* Zr4Zn2O [C2/m]: r²SCAN r²SCAN adhesion energy per unit area on magnesium (0001) 1.85 J/m², r²SCAN-calculated excess energy per unit area of the interface with Mg(0001) 0.40 J/m², Wad/W_coh with Mg(0001) (r2SCAN) 1.51
* trigonal BOSc2 [P-3m1], partner: Mg(0001): r²SCAN r²SCAN adhesion energy per unit area on magnesium (0001) 1.97 J/m², Wad/W_coh with Mg(0001) (r2SCAN) 1.62
* hexagonal NiSb2Y3Zr3 [P-62m], partner: Mg(0001): r²SCAN r²SCAN adhesion energy per unit area on magnesium (0001) 1.05 J/m², Wad/W_coh with Mg(0001) (r2SCAN) 0.86, r²SCAN-calculated excess energy per unit area of the interface with Mg(0001) 0.69 J/m²
* rhombohedral NTi3 [R-3m], partner: Mg(0001): r²SCAN r²SCAN adhesion energy per unit area on magnesium (0001) 2.74 J/m²
* Sc2NbWC3H [R3m]: r²SCAN r²SCAN adhesion energy per unit area on magnesium (0001) 3.32 J/m², Wad/W_coh with Mg(0001) (r2SCAN) 2.72
* orthorhombic B5BeZr3 [Amm2], partner: Mg(0001): r²SCAN r²SCAN adhesion energy per unit area on magnesium (0001) 1.95 J/m², Wad/W_coh with Mg(0001) (r2SCAN) 1.60
* Sc2Mg2Pt [I4/mmm], partner: Mg(0001): r²SCAN r²SCAN adhesion energy per unit area on magnesium (0001) 1.07 J/m²
* Gd3ZrO [Pm-3m]: r²SCAN r²SCAN adhesion energy per unit area on magnesium (0001) 1.58 J/m², Wad/W_coh with Mg(0001) (r2SCAN) 1.29
* cubic OTaTi3 [Pm-3m], partner: Mg(0001): r²SCAN r²SCAN adhesion energy per unit area on magnesium (0001) 2.52 J/m², Wad/W_coh with Mg(0001) (r2SCAN) 2.06
* cubic NbOZr3 [Pm-3m]: r²SCAN r²SCAN adhesion energy per unit area on magnesium (0001) 2.43 J/m², Wad/W_coh with Mg(0001) (r2SCAN) 1.99
* hexagonal IrYZn [P-62m], partner: Mg(0001): r²SCAN r²SCAN adhesion energy per unit area on magnesium (0001) 1.66 J/m²
* orthorhombic B2NbTi [Amm2]: r²SCAN r²SCAN adhesion energy per unit area on magnesium (0001) 2.07 J/m², Wad/W_coh with Mg(0001) (r2SCAN) 1.69